Simulation summary

W4SiGe5 (Imm2, No. 44) | PET-OMAD-S (machine-learned potential) | formation energy from the elements: 0.84 eV per atom
In2GaSb3 (P3m1) | PET-MAD-S 1.6 (machine-learned potential) | formation energy from the elements: -0.22 eV per atom
TiCrCo2Sb2 (R3m, No. 160) | GGA-PBEsol | formation energy from the elements: -0.32 eV per atom
SnTe, 2D sheet | PET-OMAD-S (machine-learned potential) | formation energy from the elements: -0.19 eV per atom
NaCaLaBr6 (P312) | PET-MAD-S 1.6 (machine-learned potential) | formation energy from the elements: -2.27 eV per atom
Ag4CuNiSn2 (Pm, No. 6) | GGA-PBE | formation energy from the elements: 0.03 eV per atom
Zn6S3Se2Te (P4/mmm, No. 123) | GGA-PBEsol (remark: doubtful: it includes the strain energy of another functional's geometry) | formation energy from the elements: -0.37 eV per atom
NaPbAs (P4/nmm) | SevenNet-0 (machine-learned potential) (remark: doubtful: it relaxed to a cell whose proportions differ from the given one's by over 8%) | formation energy from the elements: -0.21 eV per atom
Cs2Zn3N2S (P6/mmm, No. 191) | DFT-LDA | formation energy from the elements: -0.24 eV per atom
HfCo3C4 (P63/m, No. 176) | GGA-PBE | formation energy from the elements: 0.37 eV per atom
Rb2ZnNiCl6 (P-3m1, No. 164) | r²SCAN | formation energy from the elements: -1.65 eV per atom
Pb2ZrSnO6 (Cm, No. 8) | DFT-LDA (remark: doubtful: it includes the strain energy of another functional's geometry) | formation energy from the elements: -2.14 eV per atom
CoFe (R-3m, No. 166), initialized in the R-3m phase | r²SCAN (remark: doubtful: it includes the strain energy of another functional's geometry) | formation energy from the elements: 0.02 eV per atom
ZnSnAs2 (R3m, No. 160) | GGA-PBEsol | formation energy from the elements: -0.12 eV per atom [experimental value: ZnSnAs2 (I-42d): formation enthalpy -58.6 kJ/mol]
TiW2 (Fmmm, No. 69) | MACE-MPA-0 (machine-learned potential) | formation energy from the elements: -0.04 eV per atom
L12 Ni3Pt | r²SCAN | formation energy from the elements: -0.09 eV per atom
Pb2ZrTiO6 (I4mm) | r²SCAN | formation energy from the elements: -2.66 eV per atom
WMo3S7Se (P3m1) | PBE+D3(BJ) | formation energy from the elements: -0.95 eV per atom
TiNbAlC (P-6m2, No. 187) | GGA-PBEsol | formation energy from the elements: -0.71 eV per atom
InSb3Se2Te4 (Pm, No. 6) | r²SCAN (remark: doubtful: it includes the strain energy of another functional's geometry) | formation energy from the elements: -0.22 eV per atom
AuAlO2 (R-3m, No. 166) | MACE-MPA-0 (machine-learned potential) | formation energy from the elements: -1.72 eV per atom
AlBN2 (P-3m1, No. 164) | rev-vdW-DF2 | formation energy from the elements: -0.51 eV per atom
Cd6S3Se2Te (Cm) | PBE+SOC (remark: doubtful: it includes the strain energy of another functional's geometry) | formation energy from the elements: -0.59 eV per atom
Sn3ZnO4 (Pmm2, No. 25) | MACE-MPA-0+D3(BJ) (machine-learned potential) | formation energy from the elements: -1.38 eV per atom
Sn2BiTaO6 (Pmm2) | rev-vdW-DF2 | formation energy from the elements: -1.83 eV per atom
Sc3In2N5 (I4/mmm, No. 139) | GGA-PBEsol | formation energy from the elements: -1.14 eV per atom
InGaNAs (R3m, No. 160) | GGA-PBE | formation energy from the elements: -0.05 eV per atom
Ti2SiN (R-3m, No. 166) | PET-OMat-S (machine-learned potential) | formation energy from the elements: -1.14 eV per atom
TiSiC2 (P3m1) | PET-MAD-S 1.6 (machine-learned potential) | formation energy from the elements: -0.28 eV per atom
CdZnGeO4 (Pmma, No. 51) | GGA-PBE | formation energy from the elements: -1.34 eV per atom
LaLuNb2O8 (C2, No. 5) | r²SCAN (remark: doubtful: it includes the strain energy of another functional's geometry) | formation energy from the elements: -3.39 eV per atom
HgZn3S2Te2 (P3m1) | GGA-PBEsol | formation energy from the elements: -0.39 eV per atom